SevenNet-l3i5 (machine-learned potential) predicts that tetragonal Mg6O2SiSn (P4/mmm) has a C44 of 33.24 GPa, a Voigt-Reuss-Hill Poisson ratio ν_VRH of 0.336, an aggregate compressional wave velocity V_P of 5.937 km/s, a polycrystalline transverse sound velocity of 2.953 km/s and a θ_D from elastic constants of 395.2 K.

PET-OMat-S (machine-learned potential) predicts that cubic HfFeCoIn intermetallic (F-43m) has a B_0 of 153 GPa.

HISS predicts that monoclinic Au8Zn2Al intermetallic (C2/m) (-3% biaxial strain in the (100) plane, other dimensions held) has a computed bandgap energy of 0.00 eV.

vdW-DF2 gives 1T-PtSe2 (P-3m1) (+1.8% shear strain between [1-100] and [11-20]) a computed bandgap energy of 0.00 eV. As measured, PtSe2 (1T, P-3m1) has a band gap of 0.62 eV (film, bilayer, scanning tunneling spectroscopy).

mTASK gives tetragonal TiTaNiCu2 intermetallic (P4/nmm) (-3.6% biaxial strain in the (110) plane, other dimensions held) a DOS within ~0.2 eV of E_F of 0.431 states/eV per atom.

LDA predicts that BaIn6Pb2 (P4/mmm) has a DOS within ~0.2 eV of E_F of 0.538 states/eV per atom.

r²SCAN predicts that rhombohedral CdS2Te2Zn3 (R3m) (remark: doubtful: the gap is so narrow that the bands may be inverted) has an electron band mass of 0.12 m₀.

r²SCAN predicts that tetragonal Al4In2P3Sb3 (P-4m2) has a computed direct gap E_g,dir of 0.785 eV.

PBEsol predicts that orthorhombic Rh3Ni5 intermetallic (Cmmm) has an atomic volume of 11.6 Å³/atom.

PET-OMAD-S (machine-learned potential) predicts that La2TiN2Se2 (I4/mmm) has an atomic volume of 18.5 Å³/atom.

DD-PBE0 gives KCN (Cc) (at 2 GPa) a computed bandgap energy of 9.39 eV.

r²SCAN gives C3GaTi4 MAX phase (+2% biaxial strain in the (0001) plane, other dimensions held) an avg. NN distance r_NN of 2.219 Å, a minimum first-shell distance around Ga of 2.859 Å and a longest Ga–neighbour distance in the first coordination sphere of 3.145 Å.

PBEsol predicts that orthorhombic LaIrGa2 intermetallic (Cmcm) has a DOS within ~0.2 eV of E_F of 0.656 states/eV per atom, a polycrystalline shear modulus in the Voigt-Reuss-Hill approximation of 25.47 GPa, a Hill-averaged Young's modulus of 70.64 GPa, a Voigt-Reuss-Hill Poisson ratio ν_VRH of 0.387, an aggregate compressional wave velocity V_P of 3.793 km/s and a polycrystalline transverse sound velocity of 1.630 km/s.

r²SCAN gives monoclinic tantalum tungsten selenide TaWSe5 (C2/c) an E_f of -0.20 eV/atom.

r2SCAN+rVV10 gives tetragonal Bi2Cu2O4Se2Zr (I4/mmm) an electron band mass of 0.22 m₀.

r²SCAN predicts that triclinic calcium lead oxide CaPb2O5 (P-1) has a computed direct gap E_g,dir of 0.968 eV.